amorphous phase of In-Ga-Zn-O with 3:1:2 cation stoichiometry, O atom (neighbours Zn at 1.87 Å (which has 4 O), Zn at 1.93 Å (4 O), Zn at 1.93 Å (4 O), In at 2.29 Å (4 O); 2.53 Å from the defect) at an O vacancy with one H 2.8 Å away (charge -1; as H on metal; the missing O was bonded to 1 In, 1 Ga and 2 Zn; the metals nearest to the vacant site are Ga at 1.5 Å, In at 1.8 Å, Zn at 2.7 Å, Zn at 2.9 Å and Zn at 3.0 Å); LAK on r²SCAN geometries (remark: such values missed their lab check; a learned potential made the glass; it may ionize in a larger cell; metals trap two of the electrons, and in HSE06 such forms are almost never as stable as charge +1); ¹⁷O quadrupole coupling C_Q (eQV_zz/h): 1.69 MHz; EFG asymmetry parameter η: 0.49
amorphous gallium zinc oxide with an atomic Ga:Zn ratio of 2:1, O atom (bonded to 2 Ga and 1 Zn; 3.20 Å from the defect) at an O vacancy (charge +2; the missing O was bonded to 2 Ga and 1 Zn; nearest metals Zn at 2.6 Å, Zn at 3.0 Å, Ga at 3.1 Å, Ga at 3.2 Å and Ga at 3.6 Å); HSE06 on r²SCAN geometries (remark: such values missed their lab check; a learned potential made the glass); ¹⁷O quadrupole coupling C_Q (eQV_zz/h): 5.89 MHz
amorphous In-Ga oxide (In:Ga = 2:1), O atom (bonded to 1 In and 3 Ga; to 1 In and 2 Ga without the defect; 3.31 Å from the defect) at an O vacancy (charge +2; the missing O was bonded to 2 In and 1 Ga; nearest metals Ga at 2.6 Å, In at 2.6 Å, In at 2.8 Å, In at 3.2 Å and In at 3.4 Å); HSE06 on r²SCAN geometries (remark: such values missed their lab check; a learned potential made the glass; includes a lasting rearrangement of the glass); ¹⁷O quadrupole coupling C_Q (eQV_zz/h): -3.12 MHz
amorphous indium zinc oxide with an atomic In:Zn ratio of 1:5, O atom (bonded to 2 In and 1 Zn; to 2 In and 2 Zn without the defect; 2.91 Å from the defect) at an O vacancy holding two H (charge +2; as one H on metal and a hydroxyl; the missing O was bonded to 4 Zn; nearest metals Zn at 1.7 Å, Zn at 2.0 Å, Zn at 2.2 Å, Zn at 2.6 Å and In at 3.1 Å); LAK on r²SCAN geometries (remark: such values missed their lab check; a learned potential made the glass; includes a lasting rearrangement of the glass); ¹⁷O quadrupole coupling C_Q (eQV_zz/h): 2.51 MHz
amorphous indium gallium oxide with an atomic In:Ga ratio of 1:2, O atom (bonded to 1 In and 2 Ga; 3.81 Å from the defect) at interstitial H (charge +1; as a hydroxyl; nearest metals Ga at 2.5 Å, In at 2.6 Å, Ga at 2.6 Å, In at 2.7 Å and In at 2.9 Å); LAK on r²SCAN geometries (remark: such values missed their lab check; a learned potential made the glass); ¹⁷O quadrupole coupling C_Q (eQV_zz/h): 4.58 MHz
amorphous phase of In-Ga-Zn-O with 1:4:1 cation stoichiometry, O atom (bonded to 1 In and 2 Ga; 3.86 Å from the defect) at interstitial H (charge -1; as H on metal; nearest metals Ga at 1.8 Å, In at 1.9 Å, Ga at 2.8 Å, Ga at 3.0 Å and Zn at 3.2 Å); r2SCAN (remark: such values missed their lab check; a learned potential made the glass; usually not the lowest form at this charge); ¹⁷O quadrupole coupling C_Q (eQV_zz/h): 6.38 MHz; EFG asymmetry parameter η: 0.20
amorphous gallium zinc oxide with an atomic Ga:Zn ratio of 1:2, O atom (bonded to 2 Ga and 1 Zn; 3.73 Å from the defect) at an O vacancy holding one H (charge -1; as H on metal; the missing O was bonded to 1 Ga and 3 Zn; nearest metals Ga at 1.7 Å, Zn at 1.9 Å, Zn at 2.1 Å, Zn at 2.3 Å and Ga at 3.5 Å); LAK on r²SCAN geometries (remark: such values missed their lab check; a learned potential made the glass; metals trap two of the electrons, and in HSE06 such forms are almost never as stable as charge +1); ¹⁷O quadrupole coupling C_Q (eQV_zz/h): 5.61 MHz
amorphous indium zinc oxide with an atomic In:Zn ratio of 1:3, O atom (bonded to 1 In and 3 Zn; 3.07 Å from the defect) at an O vacancy (charge 0; the missing O was bonded to 2 In and 1 Zn; nearest metals Zn at 1.2 Å, In at 1.9 Å, In at 2.1 Å, Zn at 3.2 Å and Zn at 3.4 Å); HSE06 on r²SCAN geometries (remark: such values missed their lab check; a learned potential made the glass); ¹⁷O quadrupole coupling C_Q (eQV_zz/h): 2.85 MHz
amorphous gallium zinc oxide with an atomic Ga:Zn ratio of 1:5, O atom (bonded to 1 Ga and 3 Zn; 3.88 Å from the defect) at interstitial H (charge -1; as a hydroxyl; nearest metals Zn at 2.3 Å, Zn at 2.3 Å, Zn at 2.4 Å, Zn at 2.4 Å and Zn at 2.5 Å); LAK on r²SCAN geometries (remark: such values missed their lab check; a learned potential made the glass; it may ionize in a larger cell; metals trap two of the electrons, and in HSE06 such forms are almost never as stable as charge +1; includes a lasting rearrangement of the glass); ¹⁷O quadrupole coupling C_Q (eQV_zz/h): -2.52 MHz
amorphous gallium zinc oxide with an atomic Ga:Zn ratio of 5:1, O atom (bonded to 3 Ga; 3.43 Å from the defect) at interstitial H (charge +1; as a hydroxyl; nearest metals Ga at 2.4 Å, Ga at 2.4 Å, Ga at 2.8 Å, Zn at 2.9 Å and Ga at 3.0 Å); LAK on r²SCAN geometries (remark: such values missed their lab check; a learned potential made the glass); ¹⁷O quadrupole coupling C_Q (eQV_zz/h): 5.92 MHz
amorphous phase of In-Ga-Zn-O with 1:3:6 cation stoichiometry, O atom (bonded to 2 Ga and 1 Zn at 1.84 to 1.99 Å), defect-free, quenched sample 7; r²SCAN with semicore states (remark: such values missed their lab check; a learned potential made the glass); ¹⁷O quadrupole coupling C_Q (eQV_zz/h): 5.19 MHz
amorphous phase of In-Ga-Zn-O with 3:2:1 cation stoichiometry, O atom (bonded to 2 In, 1 Ga and 1 Zn; to 3 In and 1 Ga without the defect; 2.39 Å from the defect) at interstitial H (charge -1; as H on metal; nearest metals In at 1.9 Å, In at 2.2 Å, In at 2.7 Å, In at 2.8 Å and Ga at 2.9 Å); r2SCAN (remark: such values missed their lab check; a learned potential made the glass; usually not the lowest form at this charge); ¹⁷O quadrupole coupling C_Q (eQV_zz/h): 3.40 MHz; EFG asymmetry parameter η: 0.79